Calculated properties

Task: estimate the r²SCAN result for LuBiO3 [R3c].
Answer: highest longitudinal-optic (LO) polar mode frequency 572 1/cm

Task: estimate the r²SCAN and r²SCAN+rVV10 result for GeNF [Cmc2_1].
Answer: highest longitudinal-optic (LO) polar mode frequency 944 1/cm

Task: estimate the r²SCAN+U and HSE06 result for MnV(P2O7)2 [P1].
Answer: highest longitudinal-optic (LO) polar mode frequency 1283 1/cm

Q: What does r²SCAN give for chopinite magnesium orthophosphate?
A: The highest longitudinal-optic (LO) polar mode frequency is 1187 1/cm.

Task: estimate the r²SCAN and r²SCAN+rVV10 result for CdAs2 [I4122].
Answer: highest longitudinal-optic (LO) polar mode frequency 246 1/cm

Task: estimate the r²SCAN result for scheelite-type strontium molybdate(VI).
Answer: highest longitudinal-optic (LO) polar mode frequency 917 1/cm

Task: estimate the r²SCAN result for Sr2ZnS3 [Pnma].
Answer: highest longitudinal-optic (LO) polar mode frequency 331 1/cm

Q: What does r²SCAN+rVV10 and HSE06 give for CsCeS2 [R-3m]?
A: The highest longitudinal-optic (LO) polar mode frequency is 283 1/cm.

Task: estimate the r²SCAN+U and HSE06 result for Al2VF9 [P-3m1].
Answer: highest longitudinal-optic (LO) polar mode frequency 786 1/cm

As measured, BaO (cubic, Fm-3m) has a zone-centre LO phonon of 425 cm⁻¹.
Q: What does r²SCAN and r²SCAN+rVV10 give for BaO (baria) [P6_3/mmc]?
A: The highest longitudinal-optic (LO) polar mode frequency is 431 1/cm.

Task: estimate the r²SCAN+U and HSE06 result for Mn2HfWO8 [Cmmm].
Answer: highest longitudinal-optic (LO) polar mode frequency 796 1/cm

In experiments on ZnO (wurtzite, P63mc), the zone-centre LO phonon is 580 cm⁻¹ (single crystal, E1, Raman).
Q: What does r²SCAN give for ZnO (zinc monoxide) [P3m1]?
A: The highest longitudinal-optic (LO) polar mode frequency is 564 1/cm.

Q: What does r²SCAN and r²SCAN+rVV10 give for Ba2MgSbAs [Cmc2_1]?
A: The highest longitudinal-optic (LO) polar mode frequency is 269 1/cm.

Q: What does r²SCAN give for Sc2Mo3O12 (scandium(III) molybdate) [Pbcn]?
A: The highest longitudinal-optic (LO) polar mode frequency is 1008 1/cm.

Q: What does r²SCAN+U and HSE06 give for LiMnP3O9 [P2_12_12_1]?
A: The highest longitudinal-optic (LO) polar mode frequency is 1309 1/cm.

Q: What does r²SCAN give for NaLuP2S6 [P-1]?
A: The highest longitudinal-optic (LO) polar mode frequency is 638 1/cm.

Task: estimate the r²SCAN and r²SCAN+rVV10 result for MgInGaSe4 [I-4].
Answer: highest longitudinal-optic (LO) polar mode frequency 312 1/cm

Q: What does r²SCAN give for Ba3Sc2TeO9 [P63mc]?
A: The highest longitudinal-optic (LO) polar mode frequency is 804 1/cm.

Q: What does r²SCAN give for Al5P3Se3 [Pmm2]?
A: The highest longitudinal-optic (LO) polar mode frequency is 486 1/cm.

Q: What does r²SCAN give for SrCaZnF6 [P-31c]?
A: The highest longitudinal-optic (LO) polar mode frequency is 471 1/cm.

Q: What does r²SCAN and HSE06 give for BaAg2ZnF8 [P-1]?
A: The highest longitudinal-optic (LO) polar mode frequency is 516 1/cm.

Task: estimate the r²SCAN+U and HSE06 result for Na2Li3CoO4 [Pnnm].
Answer: highest longitudinal-optic (LO) polar mode frequency 775 1/cm

Experiment gives Ga0.5In0.5P (R3m) a zone-centre LO phonon of 380 cm⁻¹ (film, GaP-like LO mode, spontaneously ordered alloy, approximate, Raman scattering).
Q: What does r²SCAN give for chalcopyrite InGaP2 [I-42d]?
A: The highest longitudinal-optic (LO) polar mode frequency is 385 1/cm.

Q: What does r²SCAN and r²SCAN+rVV10 give for LiSn(NH2)3 [P2_1/c]?
A: The highest longitudinal-optic (LO) polar mode frequency is 3559 1/cm.

Task: estimate the r²SCAN result for Hg2CdO2(SeO4) [P-1].
Answer: highest longitudinal-optic (LO) polar mode frequency 901 1/cm

Q: What does r²SCAN give for CaO3 [Aea2]?
A: The highest longitudinal-optic (LO) polar mode frequency is 928 1/cm.

Q: What does r²SCAN and r²SCAN+rVV10 give for MgHgSe2 [Pna21]?
A: The highest longitudinal-optic (LO) polar mode frequency is 316 1/cm.

Task: estimate the r²SCAN+rVV10 and PBEsol+U result for CrSiSe3 [R-3].
Answer: highest longitudinal-optic (LO) polar mode frequency 442 1/cm

Q: What does r²SCAN give for Er2O2Se [P-3m1]?
A: The highest longitudinal-optic (LO) polar mode frequency is 567 1/cm.

Task: estimate the r²SCAN and r²SCAN+rVV10 result for Mg2CdTe3 [Cc].
Answer: highest longitudinal-optic (LO) polar mode frequency 281 1/cm

Q: What does r²SCAN give for Th2N2S [P-3m1]?
A: The highest longitudinal-optic (LO) polar mode frequency is 609 1/cm.

Task: estimate the r²SCAN+U and HSE06 result for gillespite-type BaCrSi4O10.
Answer: highest longitudinal-optic (LO) polar mode frequency 1285 1/cm